## Si(100)-(2×1), with one F on each dimer atom, etch step (*Si)2(*SiF)Si• + HCl(g) → (*Si)2(*SiF)SiCl + H(g) (the dangling bond taking Cl from HCl), 1.18 nm² cell
HSE06-D3(BJ)//r2SCAN+rVV10 results
remark: this method missed its lab check on barriers; semilocal DFT tends to lower or remove radicals' barriers
activation barrier (from the adsorbed state): 1.01 eV
transition-state energy (relative to the separated reactants): 0.71 eV
reverse barrier (from the adsorbed products): 0.35 eV
overall barrier (largest rise from any state to a later one, desorption included): 1.01 eV

## α-quartz SiO2(0001) with 9.7 geminal silanols per nm², etch step (*O)2SiF2 + CHF3(g) → (*O)SiF3 + *OCHF2 (CHF3 breaking the Si-O back bond), 1.44 nm² cell
HSE06-D3(BJ)//r2SCAN+rVV10 with a CCSD(T) cluster correction results
remark: r2SCAN+rVV10 missed its lab check on barriers
activation barrier (from the adsorbed state): 3.27 eV
transition-state energy (relative to the separated reactants): 2.98 eV
reverse barrier: 1.36 eV

## a-HfO2 (6.7 OH/nm²), reaction O-H* + MoCl5 → O-MoCl4* + HCl at a full inhibitor layer of ethanol (bound by EtOH + OH* → C2H5O* + H2O; 5.9 per nm²), less one molecule per cell,, 1.19 nm² cell
optB88-vdW//r2SCAN+rVV10 results
remark: not checked against measurements; from a constrained structure, not a true saddle; its electronic state is in doubt; one patch of a glass that a learned potential made
activation barrier (from the adsorbed state): 0.46 eV

## hydrogen-passivated Ge(100)-2×1 surface with one hydrogen atom on each dimer atom, etch step (*Ge)2(*GeH)GeF + HF(g) → (*Ge)2GeF2 + *GeH2 (HF breaking the Ge-Ge dimer bond), 1.28 nm² cell
r2SCAN+rVV10 results
remark: this method missed its lab check on barriers
activation barrier (from the adsorbed state): 1.40 eV
transition-state energy (relative to the separated reactants): 0.91 eV
reverse barrier: 1.57 eV

## β-Si3N4(0001) passivated by 6.0 NH2 and 6.0 NH per nm², etch step (*N)2(*NH)Si(NH2) + HF(g) → (*N)2SiF(NH2)···*NH2 (HF adding across the Si-N back bond (to *NH), with a neighbouring group of the surface as the proton's relay), 1.50 nm² cell
ωB97M-V//r2SCAN+rVV10 with a CCSD(T) cluster correction results
remark: r2SCAN+rVV10 missed its lab check on barriers
activation barrier (from the adsorbed state): 1.39 eV
transition-state energy (relative to the separated reactants): 0.75 eV
reverse barrier: 0.34 eV

## bare TiN(100), reaction [C4H9O3P]H* + MoOCl4 → [C4H9O3P]MoOCl3* + HCl at a full inhibitor layer of butylphosphonic acid (bound by BuPO3H2 → PC4H10O3* + ½ H2; 5.6 per nm²), 1.78 nm² cell
rev-vdW-DF2//r2SCAN+rVV10 results
remark: not checked against measurements; from a constrained structure, not a true saddle; its electronic state is in doubt; the adsorbed precursor is ionized, so this holds only at about one per cell
activation barrier (from the adsorbed state): 6.48 eV

## hydrogen-passivated Si0.5Ge0.5(100)-2×1 surface with a single H bonded to every dimer atom, etch step (*GeH)(*Si)2SiF + HF(g) + H2O(g) → (*Si)2SiF2 + *GeH2 + H2O(g) (HF breaking the Si-Ge dimer bond, with H2O as the proton's relay), at the Si that starts bonded to F at 1.62, Si at 2.35, Si at 2.36 and Ge at 2.46 Å, whose 2.46 Å bond breaks, 1.22 nm² cell
HSE06-D3(BJ)//r2SCAN+rVV10 with a ωB97M-V cluster correction results
remark: r2SCAN+rVV10 missed its lab check on barriers; one random arrangement of the alloy
activation barrier (from the adsorbed state): 0.95 eV
transition-state energy (relative to the separated reactants): 0.19 eV
reverse barrier (from the adsorbed products): 1.91 eV
overall barrier (largest rise from any state to a later one, desorption included): 0.95 eV

## amorphous Al2O3 with 7.2 OH per nm², reaction imidazole → N2C3H3* + H* (by N-H scission), 1.11 nm² cell
rev-vdW-DF2//r2SCAN+rVV10 results
remark: r2SCAN+rVV10 missed its lab check on barriers; one patch of a glass that a learned potential made; the slab has a lower form
activation barrier (from the adsorbed state): 1.81 eV
transition-state energy (relative to the separated reactants): 0.36 eV

## CaMgSi2O6 in the amorphous state, reaction Si-O + H2O → Si-OH + H-O of one molecule with one Si-O bond, at one 1.59 Å bond picked as typical, with the attacked Si bonded to 4 O, and the leaving O to 1 Si and 2 Ca at angles of 129° and 130° to the bond
rev-vdW-DF2 on r2SCAN+rVV10 geometries results
remark: barely checked against measurements; a learned potential made the glass; other bonds change too; probably about 0.2 eV too low, to judge by coupled cluster on molecules; the search is unsure in glasses with a metal; the highest of 2 saddles; includes the molecule's move from another atom, where it may react more easily; the attacked bond doesn't fully break; a higher saddle may lie on the way
activation barrier (from the molecule's lowest state beside the bond): 1.70 eV

## bare Ru(0001) surface, reaction Mo(C6H6)2 → C12H11Mo* + H* (by C-H scission), 1.01 nm² cell
RPBE//r2SCAN+rVV10 results
remark: r2SCAN+rVV10 missed its lab check on barriers; crowded by its periodic images; the adsorbed molecule has a nearly broken bond
activation barrier (from the adsorbed state): 1.11 eV

## Pt(111) with 8.4 O per nm² on its terrace, etch step *PtO + *O → PtO2(g) (the Pt is an adatom, and takes O from the terrace), 1.07 nm² cell
rev-vdW-DF2//r2SCAN+rVV10 results
remark: not checked against measurements; the saddle may be that of another motion
activation barrier: 0.42 eV
reverse barrier (from the adsorbed products): 1.66 eV
overall barrier (largest rise from any state to a later one, desorption included): 1.55 eV

## bare Mo(110), reaction Mo(PhEt)2 → Mo(PhEt)* + PhEt* (Mo(PhEt)2 = bis(ethylbenzene)molybdenum) at a full inhibitor layer of 3-hexyne (bound by hexyne → C6H9* + ½ H2; 3.3 per nm²), 1.54 nm² cell
optB88-vdW//r2SCAN+rVV10 results
remark: not checked against measurements; a surface atom is drawn up, over an unknown barrier; from a constrained structure, not a true saddle; its electronic state is in doubt; the inhibitors move aside, over an unknown barrier
activation barrier (from the adsorbed state): 8.86 eV